Simulation summary

Calculations on Cu4LiI5 in R-3m with PBEsol yield a volume per atom of 23 A^3/atom.

Calculations on MgHg$_{3}$Te$_{4}$ in No. 156 with r2SCAN yield a lowest zone-center optical phonon frequency (negative if imaginary) of 17.60 1/cm.

With PBEsol, we obtain for Cs$_{2}$TeBr$_{4}$I$_{2}$ in No. 139 a directionally averaged hole effective mass (harmonic mean) of 1.087 m0, a G$_{VRH}$ of 5.95 GPa, an E$_{Hill}$ of 15.19 GPa, a Poisson's ratio ν$_{H}$ in the Hill approximation of 0.277 and a speed of sound (longitudinal, polycrystalline) of 2.039 km/s.

Calculations on NiAs-type AlAs (+1% uniaxial deformation along [0001]) with GFN1-xTB (tight binding) (remark: doubtful: it relaxed to a cell whose proportions differ from the given one's by over 8%) yield a lowest zone-center optical phonon frequency (negative if imaginary) of 111.9 1/cm.

Calculations on ErNbAl4 in F-43m with HSE06 yield a theoretical bandgap energy of 0.0 eV.

With PBEsol, we obtain for RbLiMgS$_{2}$ in No. 119 a lowest zone-center optical phonon frequency (negative if imaginary) of 59.56 1/cm, a relative permittivity ε$_{r}$ (electronic contribution, averaged over directions) of 3.856, a mean long-wavelength refractive index of 1.964 and a signed birefringence (n$_{ε}$ − n$_{ω}$) of -0.074.

With rVV10, we obtain for SnZnSeTe in No. 186 (remark: without LO-TO splitting) an ω$_{max}$(Γ) of 207 1/cm.

With LDA, we obtain for ScGaCO in No. 166 a theoretical bandgap energy of 0.5 eV.

With SevenNet-0 (machine-learned potential), we obtain for Co$_{2}$FeSn$_{3}$ in No. 65 (remark: not the ground state) a lowest zone-center optical phonon frequency (negative if imaginary) of 63.52 1/cm.

Calculations on RbBr$_{3}$ in No. 2 (lattice fixed to that of KBr$_{3}$) with evGW0@r2SCAN yield a theoretical bandgap energy of 4.4 eV.

Calculations on Y$_{3}$LuCo$_{4}$C$_{4}$ in No. 121 with r2SCAN yield a total magnetic moment per atom of 0.4 μ_B/atom.

With MACE-MPA-0 (machine-learned potential), we obtain for Sb$_{4}$BNAs$_{4}$ in No. 82 a formation energy of 0.3 eV atom⁻¹.

Calculations on In$_{6}$N$_{5}$As in No. 157 with r2SCAN (remark: without LO-TO splitting) yield an ω$_{max}$(Γ) of 566 1/cm.

With HISS, we obtain for HfPd2In in Fm-3m a K$_{0}$ of 160 GPa.

With PET-OMat-S (machine-learned potential), we obtain for ScRh₂CuB in P4/mmm a formation energy of -0.6 eV atom⁻¹.

With mTASK, we obtain for RaPbWO$_{6}$ in No. 149 an effective mass of electrons of 0.54 m0.